DFT results

## Nd-Mg compound Nd6Mg23 [Fm-3m]
a learned potential, on a structure that the potential relaxed and DFT didn't results
volume by a learned potential, on a structure that it relaxed and DFT didn't: 25.38 Å³ per atom
formation energy by a learned potential, on a structure that it relaxed and DFT didn't: -0.056 eV per atom
energy above rivals by a learned potential, on a structure that it relaxed and DFT didn't: 35 meV per atom

## CsSc2OsS2 [P-3m1]
a learned potential, on a structure that the potential relaxed and DFT didn't results
volume by a learned potential, on a structure that it relaxed and DFT didn't: 22.15 Å³ per atom
formation energy by a learned potential, on a structure that it relaxed and DFT didn't: -1.046 eV per atom
energy above rivals by a learned potential, on a structure that it relaxed and DFT didn't: 416 meV per atom

## yttrium molybdenum oxide (Y2MoO5) [Pnma]
a learned potential, on a structure that the potential relaxed and DFT didn't results
volume by a learned potential, on a structure that it relaxed and DFT didn't: 13.73 Å³ per atom
formation energy by a learned potential, on a structure that it relaxed and DFT didn't: -3.122 eV per atom
energy above rivals by a learned potential, on a structure that it relaxed and DFT didn't: 189 meV per atom

## hafnium telluride (Hf2Te3) [R3m]
a learned potential, on a structure that the potential relaxed and DFT didn't results
volume by a learned potential, on a structure that it relaxed and DFT didn't: 26.81 Å³ per atom
formation energy by a learned potential, on a structure that it relaxed and DFT didn't: -0.860 eV per atom
energy above rivals by a learned potential, on a structure that it relaxed and DFT didn't: 99 meV per atom